Calculated properties

Crystal & Symmetry & System & Method & Remark & Result \\
\hline
Ba$_{10}$Bi$_{4}$O$_{3}$ & I4/mmm, no. 139 & indium atom occupying a bismuth lattice site (9-fold site), 1 out of 8 & r²SCAN & - & lattice constant a 5.386 Å; unit-cell parameter c 41.15 Å; average nearest-neighbor distance at the 9-coordinate dopant site 3.695 Å; relative change in volume per atom 1.797 % \\
Sb$_{4}$Se$_{7}$Sn & P2$_{1}$/m, no. 11 & indium atom occupying a tin lattice site, 1 out of 4 & r²SCAN & doubtful: it includes the strain energy of another functional's geometry & energy of substitution 0.29 eV \\